[HSE] PdIn in P63/mmc, on the lattice of AuIn: lowest q = 0 optical phonon frequency ν_opt (minus sign if imaginary) = 91.22 cm^-1
[r²SCAN] Hg2Zn3Se4Te in R3m, 2 GPa: lowest q = 0 optical phonon frequency ν_opt (minus sign if imaginary) = 12.87 cm^-1
[GGA-PBEsol] Be4SeTe3 in P-4m2, 4 GPa: lowest q = 0 optical phonon frequency ν_opt (minus sign if imaginary) = 76.20 cm^-1, average lattice thermal conductivity at 300 K = 55.33 W/(m K), lattice thermal conductivity κ_⊥ (normal to c) at 300 K = 60.16 W/(m K), κ_L along the c axis at 300 K = 45.67 W/(m K), isotropic average of the lattice thermal conductivity tensor at 300 K in the absence of isotopic disorder = 82.80 W/(m K)
[r²SCAN] zinc cadmium aluminum telluride (ZnCd2Al2Te6) in P1: lowest q = 0 optical phonon frequency ν_opt (minus sign if imaginary) = 37.57 cm^-1, one-third of the trace of the high-frequency dielectric tensor = 7.014, zero-frequency electronic refractive index (directional average) = 2.648
[PET-OMat-S (machine-learned potential)] Sc2NiAl intermetallic in P4/mmm: lowest q = 0 optical phonon frequency ν_opt (minus sign if imaginary) = 129.7 cm^-1
[MACE-MPA-0+D3(BJ) (machine-learned potential)] indium aluminum sulfide (InAlS3) in C2/m: lowest q = 0 optical phonon frequency ν_opt (minus sign if imaginary) = 50.10 cm^-1
[PET-OMAD-S (machine-learned potential)] AgCuHgSnTe4 in I-4, 8 GPa: lowest q = 0 optical phonon frequency ν_opt (minus sign if imaginary) = -29.92 cm^-1
[PET-OMAD-S (machine-learned potential)] Li3SbSe4 in I-42m: lowest q = 0 optical phonon frequency ν_opt (minus sign if imaginary) = 47.76 cm^-1
[vdW-DF2] kesterite Cu2ZnSnSe4 in I-4, +4.5% shear, axes [110] and [001]: lowest q = 0 optical phonon frequency ν_opt (minus sign if imaginary) = 51.79 cm^-1
[r2SCAN+D3(BJ)] ZrSSe in P21/m, +0.75% biaxial strain in the (100) plane: lowest q = 0 optical phonon frequency ν_opt (minus sign if imaginary) = 66.46 cm^-1
[r²SCAN] Li3AgCl4 in R3m, +2% biaxial strain in the (0001) plane, other dimensions held: lowest q = 0 optical phonon frequency ν_opt (minus sign if imaginary) = 24.25 cm^-1, one-third of the trace of the high-frequency dielectric tensor = 2.618, zero-frequency electronic refractive index (directional average) = 1.618, extraordinary minus ordinary refractive index = -0.003
[GGA-PBEsol] MgCo5 intermetallic in P-62m, with the lattice vectors of MgRh5 (remark: doubtful: a control may not isolate what it is meant to, or may not be quite as described): lowest q = 0 optical phonon frequency ν_opt (minus sign if imaginary) = 35.89 cm^-1
[r²SCAN] Li3GdAs2 in P-3m1: lowest q = 0 optical phonon frequency ν_opt (minus sign if imaginary) = 108.9 cm^-1
[CHGNet 0.3.0 (machine-learned potential)] IrAg7 intermetallic in Fm-3m, -1.5% biaxial strain parallel to (001): lowest q = 0 optical phonon frequency ν_opt (minus sign if imaginary) = 45.85 cm^-1
[r²SCAN] SrLi2GeS2Se2 in C2: lowest q = 0 optical phonon frequency ν_opt (minus sign if imaginary) = 86.53 cm^-1, one-third of the trace of the high-frequency dielectric tensor = 4.908, zero-frequency electronic refractive index (directional average) = 2.215
[GGA-PBEsol] Sc3Pd2Au intermetallic in P4/mmm: lowest q = 0 optical phonon frequency ν_opt (minus sign if imaginary) = 60.12 cm^-1, basal-plane resistivity due to electron-phonon scattering at 300 K = 19.43 micro-ohm cm, c-axis resistivity due to electron-phonon scattering at 300 K = 27.36 micro-ohm cm, electron-phonon coupling constant λ = 0.581, electron mean free path (EMFP) at 300 K = 4.379 nm
[PET-OMat-S (machine-learned potential)] In4Al2AsSb5 in P3m1, (0001) biaxial strain, ε_∥ = +2%, ε_⊥ = 0: lowest q = 0 optical phonon frequency ν_opt (minus sign if imaginary) = 24.11 cm^-1
[r²SCAN] scandium copper sulfide (ScCuS2) in P-421m: lowest q = 0 optical phonon frequency ν_opt (minus sign if imaginary) = 82.61 cm^-1
[HSE] vanadium rhodium silicide (V6RhSi) in Pm-3: lowest q = 0 optical phonon frequency ν_opt (minus sign if imaginary) = 140.1 cm^-1
[r²SCAN] cesium cadmium chloride (CsCdCl3) in P63/mmc: lowest q = 0 optical phonon frequency ν_opt (minus sign if imaginary) = 25.25 cm^-1, one-third of the trace of the high-frequency dielectric tensor = 2.825, zero-frequency electronic refractive index (directional average) = 1.681, extraordinary minus ordinary refractive index = 0.055
[MACE-MPA-0 (machine-learned potential)] La3In2Ge in P-3m1: lowest q = 0 optical phonon frequency ν_opt (minus sign if imaginary) = 54.09 cm^-1
[CAM-B3LYP] beryllium silver titanium selenide (BeAg2TiSe4) in I-4: lowest q = 0 optical phonon frequency ν_opt (minus sign if imaginary) = 41.50 cm^-1
[r²SCAN] Hf2Pd3Ag intermetallic in P4mm, -0.5% axial strain in the [001] direction: lowest q = 0 optical phonon frequency ν_opt (minus sign if imaginary) = 77.17 cm^-1
[GGA-PBEsol] Ti5Te in C2/m: lowest q = 0 optical phonon frequency ν_opt (minus sign if imaginary) = 109.5 cm^-1
[DFT-LDA] lithium rhodium nickel carbide (LiRh2NiC) in P4/mmm: lowest q = 0 optical phonon frequency ν_opt (minus sign if imaginary) = -46.50 cm^-1
[GGA-PBEsol] potassium mercury tin selenide (K2HgSnSe4) in I-42m, -1.5% biaxial strain parallel to (001): lowest q = 0 optical phonon frequency ν_opt (minus sign if imaginary) = 37.97 cm^-1
[GGA-PBEsol] Na2TeCl2Br4 in I4/m: lowest q = 0 optical phonon frequency ν_opt (minus sign if imaginary) = -53.74 cm^-1, one-third of the trace of the high-frequency dielectric tensor = 4.056, zero-frequency electronic refractive index (directional average) = 2.014, extraordinary minus ordinary refractive index = -0.153
[HSE] NbPtZn intermetallic in P-6m2: lowest q = 0 optical phonon frequency ν_opt (minus sign if imaginary) = 80.68 cm^-1
[r²SCAN] TiIrRhPt in Pmmm, -1.5% uniaxial strain along [100]: lowest q = 0 optical phonon frequency ν_opt (minus sign if imaginary) = 120.4 cm^-1
[GGA-PBEsol] niobium titanium silicide (NbTiSi) in I4/mmm, with the lattice vectors of HfTiSi: lowest q = 0 optical phonon frequency ν_opt (minus sign if imaginary) = 112.4 cm^-1
[HSE] ZrCuIn intermetallic in P63mc, with the lattice vectors of ZrAuIn: lowest q = 0 optical phonon frequency ν_opt (minus sign if imaginary) = 86.19 cm^-1
[HSE] Cd3BeS2Se2 in R3m: lowest q = 0 optical phonon frequency ν_opt (minus sign if imaginary) = 30.71 cm^-1